Computed values

With ωB97M-V/C-PCM//B3LYP-D4, we obtain for HCl + In(OH)2(OInF(OH)(H2O))(H2O) → InFCl(OH)(H2O) + In(OH)3(H2O) in aqueous solution (pure water as a continuum only, non-dissociated solutes at 1 mol/L) (remark: checked against only a few measurements) a change in Gibbs energy on reaction at 25 °C of -44.5 kJ/mol.
With ωB97X-D3(BJ), we obtain for the gas-phase reaction Hf(CH3)2Cp2 + cyclo[NHSiH2NHSiH2] → Hf(cyclo[NSiH2NHSiH2])(CH3)Cp2 + CH4 (second reactant: a molecular model of a silazane ring of two Si; surface modeled: silicon nitride) (remark: a structure keeps a stray imaginary mode) an entropy change from separated reactants to the transition state on the singlet potential energy surface at 298 K and 1 bar of -204.1 J/(mol K) and a ZPE(TS) − ΣZPE(isolated reactants) for the singlet path of 2.2 kJ/mol.